With r²SCAN+D3(BJ), we obtain for TaNbO5 (Pmn2_1, orthorhombic) (remark: doubtful: it includes the strain energy of another functional's geometry) an energy of mixing from Ta2O5 and Nb2O5 in the Pmmn structure of 1.308 meV/atom.